Calculated properties

crystal, symmetry, system, method, ΔE_f [eV]
Ta₂W₂MoRu₅, P2/m, "V_{Ru}× defect (next to 2 Mo, 5 Ru, 2 Ta and 4 W), 30-atom cell, from the pure elements", DFT (PBEsol), 2.57